Computed values

Hf2TiTe6 (P-3m1), -2% biaxial strain in the (0001) plane by r²SCAN+D3(BJ) → lowest optical phonon at the zone centre (negative if imaginary) 18.63 cm⁻¹
Mg4RhCu intermetallic (#123) by PBEsol → lowest optical phonon at the zone centre (negative if imaginary) 70.18 cm⁻¹, resistivity from phonons at 300 K (in the basal plane) 5.711 μΩ cm, resistivity from phonons at 300 K (along c) 6.525 μΩ cm, electron-phonon coupling constant λ 0.183, electrons' mean free path at 300 K 22.91 nm
PdWP2 (palladium tungsten phosphide) (#194) by PBEsol → lowest optical phonon at the zone centre (negative if imaginary) 73.27 cm⁻¹, resistivity from phonons at 300 K (in the basal plane) 56.38 μΩ cm, resistivity from phonons at 300 K (along c) 41.89 μΩ cm, electron-phonon coupling constant λ 0.487, electrons' mean free path at 300 K 5.812 nm
TaRuCo intermetallic (#194), uniaxial strain ∥ [0001]: +3% by MACE-MPA-0 (machine-learned potential) → lowest optical phonon at the zone centre (negative if imaginary) 81.56 cm⁻¹
CaMgAsH (#129) by HSE06 → lowest optical phonon at the zone centre (negative if imaginary) 82.74 cm⁻¹
TiRhCu intermetallic (#15) by r2SCAN → lowest optical phonon at the zone centre (negative if imaginary) 62.99 cm⁻¹
SnGeSiO6 (#149), biaxially strained by -1.5% in the (0001) plane by SevenNet-l3i5 (machine-learned potential) → lowest optical phonon at the zone centre (negative if imaginary) 209.7 cm⁻¹
In4AlSb5 (I-4m2), +0.75% shear strain between [110] and [001] by PET-OMat-S+D3(BJ) (machine-learned potential) → lowest optical phonon at the zone centre (negative if imaginary) 28.09 cm⁻¹